Computed values

C₁₄H₁₄BrNO₅ (P2₁, monoclinic)
functional: r²SCAN+rVV10
convex hull distance ΔE_hull: 320 meV atom⁻¹
cohesive energy of the solid: 4.84 eV atom⁻¹
density: 1.74 g/cm^3